First-principles data

Q: What does DLPNO-CCSD(T)/CBS//B3LYP-D4 plus ωB97M-V/SMD solvation give for the aqueous cleavage of the Si-H bond of SiH2(NH2)-H (a cluster model of hydrogen-rich nitride or polysilazane) by HF (3 additional explicit water molecules, 1 M etchant, associative mechanism) (remark: this method missed its lab check)?
A: The Gibbs free energy of the reactant complex relative to the separated reactants at 25 °C is 12.5 kJ mol⁻¹, the G_rel of the 1st TS (forming Si–F bond, 25 °C, zero at separated reactants) is 27.4 kJ mol⁻¹, the Gibbs free energy of the first intermediate (adduct) relative to the separated reactants at 25 °C is -46.8 kJ mol⁻¹, the Gibbs energy at 25 °C of the second transition state, where the silicon–oxygen bond forms, referenced to infinitely separated reactants is 2.7 kJ mol⁻¹, the free energy of intermediate 2 (an adduct) with respect to the isolated reactants at 25 °C is 1.1 kJ mol⁻¹ and the Gibbs energy of the third transition state relative to the separated reactants (Si-H breaks and 3 H transfers, 25 °C) is 66.7 kJ/mol.

Q: What does binary-encounter-Bethe (BEB) theory on G0W0 levels//ωB97X-D3(BJ) give for gaseous Al(CF3)Cl (name: chloro(trifluoromethyl)aluminium) (remark: this method missed its lab check)?
A: The σ_max (total electron-impact ionization) is 11.0 Å².

Q: What does HSE06-D3(BJ)//r2SCAN+rVV10 give for the reaction Sn* + 4 F* + Zn(C2H5)2(g) → Sn vacancy + SnF3(C2H5)(g) + ZnF(C2H5)(g) at a top Sn atom (originally bonded to 6 F) on (001) facet of SnF4 (1.65 nm^2 surface supercell) (remark: r2SCAN+rVV10 missed its lab check on which materials etch)?
A: The overall energy of reaction per atom etched is 2.98 eV.

Q: What does rev-vdW-DF2 give for solid Gd(C13H32N3Si2)(hmds)2 (C13H32N3Si2 has SMILES CC(C)N=C([N-]C(C)C)N([Si](C)(C)C)[Si](C)(C)C) (hypothetical molecular crystal, P21/c, primitive cell containing 4 f.u., structure prototype: the Ce analog)?
A: The average Gd-N bond distance is 2.316 angstrom, the shortest non-bonded C...H distance between molecules is 2.76 angstrom, the shortest intermolecular d(H···H) is 2.19 angstrom and the shortest intermolecular d(C···C) is 3.64 angstrom.